formula & symmetry & case & functional & remark & formation energy per atom [eV/atom] \\
\hline
Cu$_{3}$AgSn$_{2}$S$_{4}$Se$_{2}$ & #1 & - & PBEsol & - & -0.30 \\
GaAlPSb & #115 & - & WC & - & -0.25 \\
ScHf$_{4}$Tl$_{5}$ & #123 & - & r2SCAN & doubtful: it includes the strain energy of another functional's geometry & -0.01 \\
SrPbCu2As2 & P-3m1 & - & PET-MAD-S 1.6 (machine-learned potential) & - & -0.49 \\
RuCo$_{3}$NiAg$_{3}$ & #1 & P1 atomic arrangement with 43% mixed pairs & LDA & doubtful: it includes the strain energy of another functional's geometry & 0.36 \\
Ta$_{2}$Ti$_{2}$BiSb & #107 & - & HSE06 & doubtful: it includes the strain energy of another functional's geometry & -0.06 \\
SrMg$_{2}$InGe & #107 & - & PBEsol & - & -0.41 \\
Sc3Ir2Cd3 & P-62m & - & LDA & - & -0.62 \\
TlPbSbBr$_{6}$ & #149 & - & SCAN+rVV10 & - & -0.97 \\
Au2AgCu2In & P-6m2 & - & optB88-vdW & doubtful: it includes the strain energy of another functional's geometry & 0.04 \\
titanium diselenide (TiSe$_{2}$) & #194 & - & rev-vdW-DF2 & - & -1.03 \\
C$_{12}$H$_{10}$Cl$_{2}$ZnN$_{2}$O$_{4}$ & #2 & - & HSE06+D3(BJ) & - & -0.43 \\